Simulation summary

A surface F atom (bonded to Hf; accepting an H bond from O; 1.6 Å below the adsorbate-free surface's top heavy atom) beside intact adsorbed H2O on HfO2 (amorphous, 6.7 surface F per nm²) (at a coverage of 0.84/nm²) was studied in r2SCAN on r2SCAN+rVV10 geometries (remark: one small patch, and a learned potential made the glass; the surface is metastable, as it has a lower form; a bond of the surface opens), where its Bader charge of F (ground state) equals -0.75 e and its Bader charge of F (with the core hole, counting its charge) equals 0.02 e.

an Mg atom dissolved interstitially in amorphous La2O3 (E_F = E_g/2 above the VBM) was studied in r²SCAN (remark: not checked against measurements; a learned potential made the glass), where its most stable charge state equals 2 e.